First-principles data

ordered ZnSe$_{0.5}$S$_{0.5}$ (space group P-4m2, No. 115), (001)-plane biaxial strain: +2%, cell clamped out of plane / Stillinger-Weber (force field) / softest optical mode frequency at q = 0 (negative if unstable): 138.0 cm^-1
B2 AlNi (space group Pm-3m), +1.5% biaxial strain in the (111) plane / GGA-PBE / lattice constant a: 2.915 Å / mass density: 5.744 g/cm3 / mean distance to the closest neighbouring atom: 2.488 Å / minimum distance from Ni to its nearest neighbors: 2.488 Å / distance from Ni to its farthest first-shell neighbor: 2.537 Å / out-of-plane strain normal to (111): -0.706 % [observed: unstrained AlNi (Pm-3m): a = 2.887 Å (298 K), density = 5.9 g/cm³ (298 K)]